## amorphous InGaZnO₄ quenched at 270 K/ps, O atom (bonded to 1 In, 2 Ga and 1 Zn; 3.92 Å from the defect) at interstitial H (charge -1; as a hydroxyl; nearest metals Ga at 2.4 Å, In at 2.6 Å, In at 2.6 Å, Zn at 3.0 Å and Ga at 3.2 Å)
HSE06 on r²SCAN geometries results
remark: such values missed their lab check; a learned potential made the glass; it may ionize in a larger cell; metals trap two of the electrons, and in HSE06 such forms are almost never as stable as charge +1; includes a lasting rearrangement of the glass
quadrupole coupling C_Q of ¹⁷O: -2.68 MHz